gaseous ZnH(NEtMe), name: (ethylmethylamido)hydridozinc by B2GP-PLYP-D3(BJ)//ωB97X-D3(BJ) (remark: not checked against measurements) => vertical IE 7.66 eV, adiabatic ionization potential 7.46 eV